Al₇InN₈ in No. 8, Cr(Al) defect, at the 4b lattice site of an ordered alloy, with 4 nitrogen neighbours averaging 1.89 Å from the site, chromium at a chemical potential of -1.55 eV and aluminum at -3.06 eV, taking the pure elements as zero by r2SCAN with HSE06 band edges (remark: not checked against measurements) → formation energy with Fermi level at valence band top (charge +2) -1.83 eV, formation energy with Fermi level at valence band top (charge +1) -1.09 eV, formation energy with Fermi level at valence band top (charge 0) 1.57 eV, formation energy with Fermi level at valence band top (charge -1) 5.47 eV, formation energy with Fermi level at valence band top (charge -2) 10.31 eV, formation energy with Fermi level in mid gap 1.18 eV
electron-attachment-induced cleavage of vapor-phase IrCl₃(OH) into neutral IrCl₂(OH) and the atomic chlorine anion by ωB97M-V//ωB97X-D3(BJ) (remark: not checked against measurements; a ground state's spin is unsure) → thermochemical threshold energy at 0 K -1.34 eV